Task: estimate the RPBE result for C diffusion along the coincidence interface of Ru(0001) with N-terminated WC-type TaN(0001) (16:13 lattice match, 13.9° rotation, strains of 2.2% and 2.2% in TaN) (remark: the same calculation in r2SCAN missed its lab check; an idealized interface).
Answer: relative stability of substitutional C (energy above the lowest-energy C state there) 0.34 eV and relative energy of interstitial C, referenced to the most stable C state there 0.00 eV

Task: estimate the PBEsol result for intergranular diffusion of C along the Σ5 (001) twist grain boundary of fcc Cu (remark: the same calculation in r2SCAN missed its lab check).
Answer: relative stability of substitutional C (energy above the lowest-energy C state there) 0.85 eV and relative energy of interstitial C, referenced to the most stable C state there 0.00 eV

Task: estimate the r2SCAN result for C diffusion along the Cu(111)/Si-terminated 3C-SiC(111) coincidence interface (13:9 lattice match, 13.9° rotation, strains of -1.4% and -1.4% in SiC) (remark: this method missed its lab check; an idealized interface).
Answer: relative stability of substitutional C (energy above the lowest-energy C state there) 0.37 eV and relative energy of interstitial C, referenced to the most stable C state there 0.00 eV

Q: What does RPBE give for carbon diffusion along the (10-11)[1-210] symmetric tilt grain boundary in hexagonal close-packed ruthenium (remark: the same calculation in r2SCAN missed its lab check)?
A: The relative stability of substitutional C (energy above the lowest-energy C state there) is 1.39 eV and the relative energy of interstitial C, referenced to the most stable C state there is 0.00 eV.

Task: estimate the PBEsol result for grain boundary diffusion of C along the Σ3(112)[1-10] symmetric tilt boundary of fcc Rh (remark: the same calculation in r2SCAN missed its lab check).
Answer: relative stability of substitutional C (energy above the lowest-energy C state there) 1.24 eV and relative energy of interstitial C, referenced to the most stable C state there 0.00 eV